First-principles data

Calculations on the gas-phase dissociative electron attachment e⁻ + AsOBr3 → AsOBr2⁻ + Br with PBE0-D3(BJ)//ωB97X-D3(BJ) (remark: not checked against measurements) yield a 0 K thermochemical limit for the reaction of -1.89 eV. Calculations on Ta(CH3)Cl4* dissociation to TaCl4* + CH3* on Al3Ta(110)-Al with harmonic transition-state theory on rev-vdW-DF2 (remark: this method missed its lab check on barriers) yield a 200 °C forward rate constant, log10(k/s⁻¹) of 7.4, a 300 °C forward rate constant, log10(k/s⁻¹) of 8.1 and a 400 °C forward rate constant, log10(k/s⁻¹) of 8.6. With B2GP-PLYP-D3(BJ)//ωB97X-D3(BJ), we obtain for the gas-phase dissociative electron attachment e⁻ + TaFCl → TaF⁻ + Cl (remark: not checked against measurements; a ground state's spin is unsure) a 0 K thermochemical limit for the reaction of 4.50 eV. With scalar-relativistic CCSD(T), we obtain for an isolated pair of neutral Mg and Cd atoms (lowest electronic state found, spin-unrestricted) (remark: unlike r2SCAN's) a difference between the numbers of majority- and minority-spin electrons at 0.45 Å of 0.00, a difference between the numbers of majority- and minority-spin electrons at 1.5 Å of 0.00 and a difference between the numbers of majority- and minority-spin electrons at 1.6 Å of 0.00. With transition-state theory on optB88-vdW//r2SCAN+rVV10, we obtain for the reaction Si-H* + HfCl4 → Si-Cl* + HfHCl3 on (0001) surface of β-Si3N4 bearing 6.0 Si-H bonds and 6.0 NH groups per square nanometer (10 Pa gas pressure, 1.50 nm² cell) (remark: r2SCAN+rVV10 missed its lab check on sticking probabilities) an Arrhenius Ea of the reaction from the adsorbed state at 250 °C of 1.65 eV, a log10 of the rate constant from the adsorbed state in s⁻¹ at 250 °C of -4.5, a log10 kr (reverse reaction, kr in s⁻¹) at 250 °C of 5.6 and a log10 of the reaction probability per surface collision at 250 °C of -14.8. Calculations on Ti(OiPr)4 adsorbed on hydroxylated monoclinic HfO2(-111), with 2.3 terminal OH and 2.3 bridging OH per nm² (adsorbed without dissociation, 0.57/nm²) with r2SCAN+rVV10 (remark: not checked against measurements) yield an adsorbate binding energy Eb (more negative = stronger binding) of -3.40 eV. Calculations on Zn substituting for Ga neighboring O substituting for P in zinc-blende gallium(III) phosphide [F-43m, #216] (overall spin moment 0 μB when the defect charge is 0, 1 μB when it is -1) with HISS (remark: one charge is never the lowest (negative U); such values missed their lab check) yield a lattice relaxation energy in charge state 0, starting from the relaxed structure of charge state -1 of 0.82 eV. Calculations on gaseous Mo(SiH3O)(OH)I2 with PW6B95-D3(BJ)//ωB97X-D3(BJ) (remark: the singlet is spin-contaminated, so the true gap may be twice this) yield a ΔEST (singlet minus triplet) of 29.5 kJ mol⁻¹. Calculations on the Si_2Ge≡Si• center near the nitrided SiO2/Si0.75Ge0.25(110) interface (Si0.75Ge0.25 strained to match Si) (0.9 Å into the Si0.75Ge0.25 from interface 2, total charge 0, reaction: Si• + H2 → Si-H + H) with LC-ωPBE (remark: one path at one site in one model; the released atom ends up bonded, not free; the same calculation in HSE06 missed its lab check) yield a formation energy of the initial state from the neutral dangling bond and gas-phase H2 of 0.02 eV, a relative energy of the transition state (zero: separated neutral dangling bond and H2 gas molecule) of 1.32 eV, a ΔEFS vs. DB⁰ + H2(g) of 0.22 eV and a reaction energy from isolated reactants to isolated products of 0.96 eV. Calculations on the reaction Si3H8(g) → Si2H5* + SiH3* (dissociative adsorption) at neighbouring atoms of two dimers in one row (bare Ge and bare Ge) on otherwise H-covered Si(001)-2×1 (2.36 nm² cell) with r2SCAN+rVV10 yield a TS bond distance Si-Ge, shorter of the two bonds formed in the reaction of 2.66 Å, a TS bond distance Si-Ge, longer of the two bonds formed in the reaction of 2.88 Å, a d(Si–Si) at the TS (bond cleaved) of 2.43 Å and a lower bound on the imaginary frequency of the transition state of 28 cm^-1. With HISS, we obtain for Ir at an interstitial site in α-aluminium oxide (overall spin moment 0 μB when the defect charge is -1, 1 μB when it is -2) (remark: the same atoms are lower as another defect; one vibration describes it poorly; from an extrapolated curve; such barriers missed their lab check, and real ones can be far lower) an electron capture barrier from Marcus theory (initial charge state -1) of 0.14 eV and a Marcus-theory energy barrier to hole capture, initial charge -2 of 2.05 eV. With ωB97X-D3(BJ), we obtain for gaseous Mg(SMe)2⁺ (doublet, cation of: bis(methanethiolato)magnesium) a Hirshfeld charge on Mg of 0.74 e, a least positive Hirshfeld charge on one methanethiolato ligand of -0.17 e, a most positive Hirshfeld charge on one methanethiolato ligand of 0.43 e, a Hirshfeld atomic spin population of magnesium of 0.03, a lowest Hirshfeld spin population on one methanethiolato ligand of 0.01 and a highest Hirshfeld spin population on one methanethiolato ligand of 0.97.